Mo2WSe3Te3, nanosheet by PET-MAD-S 1.6 (machine-learned potential) (remark: doubtful: the cell and its end members may not have kept one structure) → alloy formation energy referenced to the corresponding WSeTe and MoSeTe sheets 1.523 meV atom⁻¹